Relaxed structures from a DFT study of In on Hf's site near the interface of amorphous HfO2 on amorphous InGaZnO4

They can include metastable forms and reference structures, such as a clean host or a free molecule. Learned potentials proposed many of the starting structures, and made any amorphous part.

A periodic cell (Ga20Hf39In21O160Zn20, charge +1), relaxed in r2SCAN:
260
Lattice="11 0 0 0 11 0 0 0 26.3517" pbc="T T T"
O 7.864 1.009 0.096
O 6.053 8.383 0.117
In 1.722 9.296 0.232
O 4.378 5.701 0.443
O 5.179 0.085 0.473
Ga 0.88 4.333 0.716
O 3.437 8.252 0.674
In 9.533 2.162 0.892
O 10.373 5.582 0.877
Zn 5.218 2.028 1.002
O 0.203 7.952 1.123
Zn 6.973 7.493 1.605
O 7.602 9.771 1.561
O 7.173 5.414 1.701
In 4.827 9.561 1.819
In 9.701 9.567 1.848
O 0.753 10.286 1.849
In 1.877 1.041 1.901
Zn 7.251 0.602 2.046
O 0.751 2.844 1.989
O 1.842 5.367 1.987
O 3.652 2.153 2.197
Ga 8.997 5.504 2.224
In 3.639 6.595 2.225
O 8.775 7.454 2.288
O 6.634 2.42 2.358
Ga 0.655 6.771 2.479
O 9.243 0.832 2.628
O 9.216 3.654 2.64
O 5.358 7.752 2.79
O 3.206 10.449 2.846
Zn 2.94 3.768 2.906
Zn 6.197 4.208 2.945
O 1.984 7.832 3.132
O 5.858 10.891 3.374
O 4.499 4.873 3.47
O 10.442 5.935 3.629
Ga 1.611 9.621 3.574
Zn 4.224 0.945 3.717
In 0.094 3.849 3.788
Zn 8.156 2.464 3.884
O 10.314 9.296 3.914
O 1.209 0.64 4.081
O 7.641 6.008 4.538
In 9.107 7.614 4.513
In 10.178 0.379 4.584
O 1.977 4.009 4.588
In 5.773 7.218 4.773
Ga 6.83 10.408 4.839
O 3.658 6.831 4.94
O 6.747 3.299 5.028
O 7.283 8.681 4.973
O 8.154 0.714 5.22
O 10.153 2.661 5.188
O 3.724 1.757 5.382
O 2.04 9.452 5.431
In 3.629 4.822 5.556
Ga 7.24 4.838 5.904
In 1.998 0.654 6.079
Zn 5.407 2.184 6.072
Ga 2.972 8.024 6.114
O 5.951 0.118 6.312
O 5.613 5.624 6.33
O 9.899 7.541 6.462
O 10.942 10.771 6.482
O 4.736 8.501 6.682
Zn 0.367 8.824 6.768
Ga 10.597 3.094 6.933
Ga 7.716 1.004 7.083
O 0.039 4.802 7.434
O 8.308 4.917 7.404
O 1.799 7.454 7.392
Ga 4.844 10.169 7.456
O 0.97 1.966 7.581
O 3.243 4.505 7.573
Ga 9.725 6.136 7.589
O 6.432 2.264 7.721
Zn 5.535 7.009 7.716
O 3.111 10.755 7.692
O 9.157 2.205 7.761
Zn 1.711 5.637 8.094
O 8.44 10.618 8.051
In 10.38 0.425 8.424
O 7.168 7.324 8.673
O 0.549 9.566 8.816
In 7.785 3.491 8.947
O 5.724 10.441 9.024
Zn 1.993 2.351 9.133
Ga 4.195 4.572 9.229
O 4.468 6.482 9.229
Ga 2.324 10.044 9.245
O 10.161 6.728 9.328
In 7.541 9.237 9.272
Zn 5.504 1.425 9.431
O 3.921 2.717 9.541
O 6.069 4.517 9.971
O 3.601 8.944 9.961
O 2.366 5.438 10.097
Ga 10.837 8.373 10.062
O 2.113 0.536 10.248
O 7.158 1.976 10.312
O 10.092 0.976 10.38
In 6.279 6.635 10.525
Ga 3.103 7.182 10.503
O 9.234 9.104 10.632
O 8.924 4.004 10.676
Ga 9.521 5.745 10.788
O 1.303 2.839 10.907
O 1.355 7.964 11.03
O 6.436 8.808 11.091
Ga 4.877 9.869 11.053
O 5.018 0.692 11.241
In 8.359 0.692 11.396
In 3.372 1.914 11.525
Zn 0.647 0.733 11.552
Ga 1.612 4.502 11.633
O 8.088 6.51 11.625
Zn 6.836 3.388 11.729
O 10.937 5.388 11.867
O 4.497 6.798 11.85
O 3.364 3.956 12.216
O 0.327 10.03 12.522
In 9.922 3.301 12.554
In 8.508 8.495 12.583
O 4.171 9.466 12.748
Ga 4.414 5.265 12.84
O 8.006 2.204 12.911
Ga 1.048 8.386 12.921
O 8.004 10.543 13.048
O 6.089 4.507 13.127
O 10.855 1.58 13.192
O 2.818 1.04 13.296
O 1.941 6.757 13.4
O 10.339 7.636 13.375
Zn 5.447 8.294 13.443
O 0.961 4.033 13.522
Zn 7.543 5.804 13.72
O 9.249 4.748 13.949
O 7.127 7.664 13.868
Zn 10.455 10.776 14.009
Hf 0.111 5.844 14.105
Zn 3.264 10.364 14.179
In 1.693 2.284 14.383
Hf 7.553 1.003 14.637
O 4.186 5.618 14.648
O 1.847 8.897 14.728
O 5.893 2.266 15.127
Hf 2.934 7.186 15.227
O 4.668 8.284 15.286
O 9.091 10.939 15.405
O 0.7 0.175 15.52
Hf 5.32 4.157 15.475
O 8.725 2.437 15.663
O 7.078 5.19 15.701
O 1.561 5.724 15.742
O 6.2 10.829 15.745
O 3.41 2.949 15.841
O 10.086 6.074 15.916
O 0.631 2.589 16.091
Hf 8.924 4.427 16.137
O 3.404 10.818 16.055
Hf 4.677 1.253 16.534
Hf 10.176 1.216 16.588
Hf 5.838 9.04 16.744
Hf 1.269 9.681 16.76
O 7.502 8.037 16.925
O 2.387 7.837 17.134
O 10.782 8.236 17.162
O 5.332 4.306 17.435
Hf 0.551 6.36 17.399
Hf 1.913 3.329 17.514
O 10.833 4.263 17.508
O 5.051 7.41 17.888
O 10.514 10.614 17.856
O 8.234 4.622 17.982
O 5.948 1.472 18.087
Hf 6.667 6.089 18.146
O 3.519 2.161 18.244
Hf 9.015 8.723 18.155
O 9.366 1.957 18.307
O 2.27 10.253 18.356
O 2.076 5.146 18.511
O 5.117 9.925 18.504
O 7.973 10.379 18.605
O 1.094 2.071 18.799
Hf 3.531 8.497 19.006
Hf 5.248 3.189 19.204
O 8.085 7.16 19.193
Hf 9.861 3.77 19.258
O 10.581 6.046 19.269
Hf 9.655 0.427 19.647
Hf 2.579 0.824 19.697
O 5.816 5.3 19.744
O 1.66 7.763 19.697
Hf 6.327 0.22 19.774
O 9.969 8.824 19.995
O 6.863 2.513 20.222
O 4.584 1.261 20.394
Hf 1.385 5.757 20.363
O 8.655 4.758 20.511
O 0.491 0.135 20.614
O 3.003 9.908 20.625
O 0.435 4.029 20.727
O 4.259 7.584 20.656
O 9.685 2.213 20.767
O 4.125 3.806 20.783
Hf 9.248 6.674 20.876
O 8.112 0.154 20.958
Hf 0.774 9.1 21.047
O 2.286 1.941 21.427
O 5.989 9.88 21.453
Hf 4.674 5.701 21.583
O 0.153 6.971 21.735
Hf 7.605 3.545 21.766
Hf 0.389 2.234 21.86
O 7.912 7.784 21.879
O 2.549 5.907 21.979
Hf 4.138 2.313 22.328
O 6.506 5.172 22.294
Hf 4.177 9.193 22.251
Hf 7.905 9.741 22.405
O 2.067 8.655 22.606
O 10.065 9.521 22.582
O 4.042 0.197 22.845
O 6.182 2.415 22.903
O 8.932 5.553 22.857
O 5.085 7.35 23.096
O 4.151 4.264 23.208
O 8.739 2.84 23.299
Hf 1.526 6.923 23.439
O 0.595 0.796 23.456
O 0.418 3.382 23.52
Hf 7.246 6.681 23.56
O 8.5 0.078 24.04
O 7.245 8.727 24.125
O 3.271 2.1 24.306
Hf 9.695 4.39 24.363
Hf 10.399 10.402 24.38
O 3.953 9.238 24.514
O 6.112 0.282 24.577
Hf 7.304 1.968 24.581
O 0.084 6.005 24.596
O 2.947 6.311 24.706
Hf 4.113 0.215 24.87
O 5.879 5.805 24.898
O 0.595 8.615 24.892
Hf 1.198 2.045 24.997
Hf 3.998 4.322 25.169
O 8.482 6.318 25.259
Hf 4.571 7.395 25.316
O 8.241 3.565 25.648
O 5.572 3.056 25.742
Hf 7.26 9.993 25.779
O 10.781 0.795 25.929
O 10.754 3.326 25.927
Hf 10.145 7.254 25.87
O 9.286 9.235 25.936
O 2.264 3.669 26.015
O 2.371 0.363 26.111
Zn 6.843 4.793 26.258

A periodic cell (Ga20Hf39In21O160Zn20, net moment 1 μB), relaxed in r2SCAN:
260
Lattice="11 0 0 0 11 0 0 0 26.3517" pbc="T T T"
O 7.863 1.047 0.068
O 6.049 8.401 0.106
In 1.721 9.316 0.228
O 4.388 5.707 0.434
O 5.178 0.09 0.468
Ga 0.881 4.34 0.714
O 3.435 8.268 0.665
In 9.53 2.168 0.881
O 10.39 5.605 0.896
Zn 5.232 2.027 0.988
O 0.204 7.97 1.12
O 7.625 9.778 1.538
Zn 6.979 7.509 1.591
O 7.186 5.436 1.673
In 4.838 9.568 1.818
In 1.885 1.048 1.903
In 9.697 9.565 1.855
O 0.746 10.299 1.85
O 0.754 2.848 1.986
O 1.848 5.366 1.991
Zn 7.263 0.602 2.066
O 3.659 2.163 2.197
Ga 8.998 5.516 2.232
In 3.637 6.606 2.192
O 8.78 7.457 2.315
O 6.603 2.427 2.379
Ga 0.65 6.77 2.468
O 9.246 0.87 2.647
O 9.218 3.668 2.64
Zn 6.169 4.23 2.844
O 5.357 7.748 2.784
O 3.204 10.453 2.835
Zn 2.954 3.783 2.906
O 1.985 7.828 3.128
O 5.85 10.862 3.403
O 4.513 4.894 3.477
O 10.46 5.934 3.644
Ga 1.618 9.619 3.573
Zn 4.239 0.95 3.709
Zn 8.131 2.467 3.849
In 0.1 3.848 3.788
O 10.319 9.299 3.924
O 1.218 0.629 4.091
O 7.657 5.975 4.535
In 9.113 7.605 4.516
In 10.183 0.385 4.586
O 1.992 4 4.594
In 5.782 7.167 4.75
Ga 6.829 10.375 4.854
O 3.671 6.824 4.968
O 7.275 8.643 4.995
O 6.792 3.236 5.096
O 8.163 0.669 5.237
O 10.181 2.647 5.192
O 3.741 1.737 5.393
O 2.061 9.44 5.435
In 3.637 4.81 5.572
Ga 7.259 4.806 5.903
In 2.015 0.635 6.08
Zn 5.423 2.158 6.087
Ga 2.992 8.019 6.137
O 5.97 0.083 6.35
O 5.631 5.597 6.334
O 9.906 7.523 6.467
O 10.954 10.749 6.488
O 4.744 8.474 6.746
Zn 0.379 8.803 6.762
Ga 10.619 3.069 6.935
Ga 7.729 0.981 7.086
O 0.059 4.779 7.433
O 8.323 4.899 7.412
O 1.808 7.437 7.4
Ga 4.862 10.148 7.49
O 0.993 1.943 7.581
O 3.27 4.505 7.602
Ga 9.745 6.112 7.588
Zn 5.556 6.964 7.737
O 3.13 10.739 7.702
O 6.435 2.227 7.754
O 9.172 2.179 7.761
Zn 1.724 5.622 8.107
O 8.442 10.595 8.068
In 10.394 0.393 8.425
O 7.195 7.282 8.688
O 0.575 9.528 8.82
In 7.802 3.465 8.945
O 5.72 10.431 9.085
Zn 1.998 2.3 9.151
Ga 2.34 10.021 9.244
Ga 4.189 4.547 9.283
O 4.516 6.455 9.287
O 10.221 6.695 9.323
In 7.582 9.194 9.281
Zn 5.516 1.44 9.457
O 3.936 2.68 9.559
O 6.093 4.479 10.018
O 3.61 8.921 9.983
O 2.39 5.429 10.111
Ga 10.885 8.34 10.075
O 2.129 0.501 10.253
O 7.182 1.944 10.312
O 10.151 0.927 10.379
Ga 3.135 7.16 10.543
O 8.965 3.983 10.65
In 6.324 6.597 10.562
O 9.267 9.045 10.613
Ga 9.572 5.722 10.78
O 1.344 2.825 10.909
Ga 4.94 9.865 10.974
O 1.387 7.93 11.075
O 6.455 8.757 11.081
O 5.024 0.696 11.291
In 8.43 0.72 11.425
Zn 0.687 0.598 11.608
In 3.34 1.902 11.574
O 8.152 6.485 11.638
Zn 6.836 3.395 11.73
Ga 1.661 4.471 11.655
O 10.968 5.335 11.875
O 4.525 6.823 11.921
O 3.468 3.972 12.147
In 9.941 3.29 12.518
O 0.199 9.912 12.542
In 8.608 8.495 12.589
O 4.332 9.593 12.754
O 7.941 2.214 12.913
Ga 4.452 5.265 12.896
Ga 1.027 8.324 12.967
O 7.962 10.518 12.999
O 10.707 1.504 13.136
O 6.179 4.58 13.146
O 2.559 0.924 13.196
O 1.998 6.699 13.437
O 10.363 7.514 13.421
Zn 5.533 8.312 13.402
O 1.037 3.96 13.495
Zn 7.729 5.836 13.76
O 7.205 7.676 13.859
O 9.338 4.652 14.007
Zn 10.35 10.723 14.017
Hf 0.192 5.748 14.145
Zn 3.225 10.35 14.147
In 1.439 2.116 14.437
Hf 7.419 0.967 14.611
O 4.237 5.517 14.726
O 1.867 8.869 14.703
O 5.665 2.253 15.044
O 4.713 8.229 15.213
Hf 2.982 7.132 15.252
Hf 5.641 4.222 15.401
O 8.96 10.878 15.377
O 0.638 0.244 15.543
O 8.427 2.355 15.727
O 7.303 5.216 15.716
O 6.09 10.828 15.708
O 1.624 5.667 15.806
O 2.95 2.644 15.867
O 0.091 2.784 15.949
O 10.174 6.018 15.938
O 3.363 10.717 16.056
Hf 9.184 4.253 16.203
Hf 4.502 1.276 16.506
Hf 9.998 1.153 16.573
Hf 5.824 9.042 16.724
Hf 1.297 9.721 16.725
O 7.509 8.079 16.908
O 2.406 7.851 17.115
O 10.803 8.253 17.138
O 5.362 4.248 17.332
Hf 1.755 3.323 17.449
Hf 0.593 6.397 17.446
O 10.878 4.335 17.65
O 5.061 7.386 17.824
O 10.459 10.593 17.847
O 5.832 1.453 18.033
O 8.3 4.604 17.97
Hf 6.746 6.087 18.107
Hf 9.033 8.758 18.132
O 9.327 1.991 18.304
O 3.455 2.263 18.281
O 2.252 10.256 18.351
O 2.104 5.13 18.537
O 5.117 9.886 18.509
O 7.961 10.408 18.578
O 1.016 1.959 18.654
Hf 3.544 8.489 18.988
Hf 5.205 3.2 19.144
O 8.107 7.168 19.166
Hf 9.829 3.792 19.309
O 10.588 6.103 19.322
Hf 9.65 0.442 19.639
Hf 6.301 0.238 19.739
Hf 2.547 0.839 19.675
O 5.832 5.287 19.669
O 1.662 7.757 19.668
O 9.967 8.859 19.986
O 6.836 2.491 20.154
O 4.553 1.258 20.375
Hf 1.393 5.748 20.363
O 0.489 0.153 20.613
O 8.635 4.787 20.551
O 4.272 7.58 20.625
O 2.99 9.907 20.606
O 0.437 4.018 20.724
O 9.672 2.217 20.773
O 4.157 3.822 20.783
O 8.099 0.171 20.933
Hf 9.259 6.713 20.893
Hf 0.792 9.104 21.023
O 2.263 1.979 21.386
O 5.975 9.911 21.436
Hf 4.682 5.71 21.567
Hf 7.538 3.521 21.719
O 0.169 7.01 21.746
O 7.883 7.824 21.845
Hf 0.373 2.229 21.87
O 2.559 5.927 21.976
Hf 4.176 9.215 22.238
Hf 4.12 2.323 22.311
O 6.519 5.19 22.269
Hf 7.89 9.772 22.391
O 2.073 8.678 22.596
O 10.053 9.539 22.572
O 4.022 0.211 22.834
O 6.157 2.407 22.871
O 8.967 5.661 22.872
O 5.083 7.377 23.075
O 4.153 4.277 23.204
O 8.702 2.898 23.261
Hf 1.532 6.949 23.438
O 0.602 0.806 23.453
O 0.401 3.39 23.517
Hf 7.251 6.715 23.545
O 8.504 0.114 24.019
O 7.253 8.751 24.117
O 3.255 2.109 24.29
Hf 9.69 4.417 24.339
Hf 10.391 10.411 24.367
O 3.954 9.255 24.504
O 6.112 0.296 24.565
Hf 7.3 1.988 24.574
O 0.099 6.015 24.604
O 2.954 6.328 24.698
Hf 4.115 0.231 24.859
O 5.889 5.831 24.87
O 0.605 8.627 24.882
Hf 1.196 2.059 24.999
Hf 4.005 4.342 25.168
O 8.481 6.337 25.275
Hf 4.579 7.412 25.302
O 8.246 3.589 25.622
O 5.572 3.057 25.72
Hf 7.265 10.017 25.785
O 10.782 0.809 25.92
O 10.748 3.349 25.923
Hf 10.152 7.268 25.863
O 9.294 9.248 25.909
O 2.266 3.68 26.009
O 2.373 0.381 26.111
Zn 6.877 4.845 26.218

A periodic cell (Ga20Hf39In21O160Zn20, charge +1), relaxed in r2SCAN:
260
Lattice="11 0 0 0 11 0 0 0 26.3517" pbc="T T T"
O 7.878 0.998 0.094
O 6.068 8.367 0.11
In 1.741 9.279 0.224
O 4.39 5.686 0.444
O 5.194 0.07 0.471
Ga 0.893 4.317 0.711
O 3.454 8.239 0.676
In 9.55 2.142 0.888
O 10.384 5.56 0.865
Zn 5.241 2.011 1.004
O 0.221 7.931 1.119
Zn 6.99 7.479 1.597
O 7.612 9.752 1.556
O 7.186 5.396 1.7
In 4.849 9.547 1.82
In 9.717 9.551 1.837
O 0.776 10.266 1.841
In 1.897 1.025 1.893
O 0.766 2.828 1.982
O 1.855 5.351 1.983
Zn 7.274 0.584 2.054
O 3.668 2.143 2.191
Ga 9.013 5.483 2.212
In 3.655 6.581 2.225
O 8.789 7.433 2.281
O 6.645 2.399 2.376
Ga 0.671 6.756 2.477
O 9.27 0.794 2.604
O 9.227 3.631 2.633
O 5.378 7.734 2.785
O 3.226 10.438 2.844
Zn 2.953 3.754 2.905
Zn 6.211 4.194 2.945
O 2.001 7.812 3.133
O 5.873 10.87 3.377
O 4.512 4.86 3.471
O 10.454 5.915 3.619
Ga 1.631 9.605 3.563
Zn 4.252 0.939 3.709
In 0.11 3.834 3.776
Zn 8.162 2.467 3.901
O 10.331 9.274 3.901
O 1.221 0.63 4.064
In 9.121 7.598 4.504
In 10.186 0.364 4.553
O 1.99 4.007 4.587
O 7.655 5.994 4.556
In 5.799 7.207 4.768
Ga 6.841 10.399 4.848
O 3.689 6.829 4.936
O 6.753 3.297 5.047
O 7.301 8.673 4.973
O 8.162 0.714 5.206
O 10.155 2.653 5.17
O 3.741 1.756 5.37
O 2.065 9.44 5.42
In 3.647 4.819 5.549
Ga 7.245 4.831 5.928
In 2.019 0.645 6.051
Zn 5.408 2.191 6.094
Ga 3.006 8.023 6.11
O 5.957 0.125 6.316
O 5.622 5.627 6.347
O 9.92 7.511 6.448
O 10.963 10.732 6.429
O 4.755 8.515 6.692
Zn 0.394 8.783 6.742
Ga 10.603 3.081 6.916
Ga 7.706 1.008 7.078
O 0.036 4.785 7.444
O 8.296 4.924 7.442
O 1.83 7.424 7.374
O 0.989 1.956 7.528
Ga 4.853 10.183 7.471
O 3.249 4.473 7.565
Ga 9.727 6.126 7.597
O 9.158 2.197 7.734
O 6.438 2.274 7.744
Zn 5.565 7.028 7.721
O 3.111 10.755 7.687
O 8.418 10.582 7.996
Zn 1.72 5.612 8.059
In 10.375 0.369 8.324
O 7.153 7.362 8.728
O 0.559 9.52 8.777
In 7.82 3.469 8.977
O 5.708 10.467 9.049
Zn 1.996 2.354 9.085
Ga 4.198 4.58 9.218
O 4.461 6.48 9.208
Ga 2.315 10.033 9.23
O 10.139 6.739 9.328
In 7.521 9.288 9.323
Zn 5.538 1.431 9.482
O 3.918 2.744 9.576
O 6.055 4.505 10.034
O 3.595 8.955 9.976
O 2.383 5.406 10.116
Ga 10.821 8.382 10.054
O 2.095 0.54 10.217
O 10.162 0.908 10.242
O 7.228 1.954 10.343
Ga 3.085 7.183 10.485
In 6.24 6.661 10.557
O 8.964 4.025 10.687
O 9.231 9.117 10.655
Ga 9.49 5.781 10.799
O 1.303 2.849 10.87
O 1.346 7.955 11.01
O 6.394 8.831 11.129
Ga 4.838 9.906 11.106
O 4.974 0.738 11.29
Zn 0.652 0.794 11.533
In 8.551 0.791 11.489
In 3.318 1.928 11.504
Ga 1.507 4.519 11.592
O 8.054 6.534 11.648
Zn 6.695 3.366 11.72
O 4.43 6.769 11.828
O 10.935 5.51 11.873
O 3.166 3.922 12.5
O 0.412 10.057 12.506
In 8.446 8.535 12.584
In 9.749 3.376 12.668
O 10.298 1.405 12.822
O 4.083 9.529 12.786
Ga 4.31 5.295 12.878
Ga 1.061 8.387 12.897
O 7.814 2.297 12.962
O 7.937 10.584 13.049
O 5.999 4.536 13.136
O 2.412 1.109 13.181
O 1.923 6.745 13.401
O 10.317 7.719 13.398
O 0.682 3.976 13.532
Zn 5.405 8.457 13.538
Zn 7.443 5.88 13.732
O 7.066 7.74 13.888
O 9.151 4.886 13.958
Zn 10.446 10.741 13.981
Hf 0.06 5.919 14.103
Zn 3.035 10.481 14.123
In 2.052 2.712 14.374
Hf 7.554 1.011 14.637
O 4.187 5.657 14.691
O 1.834 8.883 14.739
O 5.931 2.301 15.17
Hf 2.925 7.209 15.25
O 4.642 8.318 15.367
O 9.091 10.973 15.412
O 0.627 0.058 15.481
Hf 5.371 4.208 15.488
O 8.838 2.489 15.585
O 7.084 5.266 15.741
O 1.542 5.709 15.708
O 6.204 10.842 15.763
O 3.514 3.063 15.855
O 10.08 6.107 15.93
O 0.847 2.452 16.044
O 3.38 10.961 15.964
Hf 8.938 4.457 16.147
Hf 10.249 1.247 16.545
Hf 4.726 1.268 16.543
Hf 5.862 9.046 16.781
Hf 1.228 9.656 16.778
O 7.508 8.011 16.943
O 2.362 7.802 17.148
O 10.776 8.214 17.195
O 10.828 4.21 17.445
Hf 0.56 6.332 17.402
O 5.372 4.311 17.457
Hf 1.909 3.299 17.55
O 10.542 10.626 17.847
O 5.06 7.414 17.916
O 8.241 4.61 17.987
O 5.977 1.473 18.112
Hf 6.668 6.084 18.147
O 3.531 2.154 18.236
Hf 9.014 8.698 18.175
O 9.38 1.949 18.27
O 2.305 10.248 18.325
O 2.065 5.137 18.508
O 5.118 9.936 18.51
O 7.975 10.36 18.602
O 1.089 2.063 18.83
Hf 3.533 8.49 19.015
Hf 5.266 3.19 19.219
Hf 9.874 3.762 19.239
O 8.09 7.142 19.207
O 10.585 6.015 19.261
Hf 9.668 0.432 19.615
Hf 2.6 0.801 19.699
O 1.664 7.759 19.708
Hf 6.346 0.22 19.789
O 5.822 5.295 19.758
O 9.974 8.797 20.003
O 6.872 2.508 20.242
O 4.594 1.254 20.398
Hf 1.389 5.751 20.37
O 8.666 4.739 20.503
O 0.498 0.118 20.603
O 3.016 9.905 20.621
O 9.701 2.206 20.741
O 0.447 4.02 20.728
O 4.266 7.584 20.666
O 4.125 3.799 20.785
Hf 9.257 6.651 20.877
O 8.137 0.142 20.951
Hf 0.767 9.092 21.059
O 2.297 1.923 21.426
O 6.006 9.873 21.458
Hf 4.682 5.694 21.587
O 0.16 6.95 21.74
Hf 0.399 2.22 21.848
Hf 7.622 3.548 21.777
O 7.931 7.768 21.885
O 2.559 5.898 21.98
Hf 4.149 2.305 22.33
O 6.512 5.165 22.3
Hf 4.189 9.182 22.255
Hf 7.923 9.729 22.399
O 2.079 8.645 22.603
O 10.087 9.503 22.581
O 4.055 0.186 22.845
O 6.193 2.411 22.911
O 8.933 5.522 22.854
O 5.097 7.343 23.102
O 4.16 4.255 23.21
O 8.761 2.817 23.294
O 0.606 0.781 23.448
Hf 1.538 6.913 23.441
O 0.432 3.366 23.513
Hf 7.257 6.671 23.564
O 8.517 0.063 24.035
O 7.262 8.718 24.122
O 3.286 2.089 24.307
Hf 9.712 4.371 24.359
Hf 10.414 10.389 24.379
O 3.962 9.227 24.515
O 6.128 0.269 24.574
Hf 7.322 1.952 24.576
O 0.094 5.99 24.59
O 2.956 6.3 24.708
Hf 4.129 0.205 24.87
O 5.889 5.792 24.9
O 0.61 8.598 24.888
Hf 1.212 2.03 24.989
Hf 4.011 4.308 25.171
O 8.493 6.312 25.256
Hf 4.581 7.382 25.317
O 8.252 3.556 25.638
O 5.585 3.043 25.747
Hf 7.273 9.98 25.778
O 10.799 0.777 25.924
O 10.768 3.305 25.921
Hf 10.159 7.238 25.866
O 9.303 9.222 25.934
O 2.275 3.656 26.009
O 2.387 0.349 26.107
Zn 6.851 4.774 26.257
